Na₂MgSb₂ (P4/mbm) | r²SCAN | magnetic moment: 0.00 μ_B/atom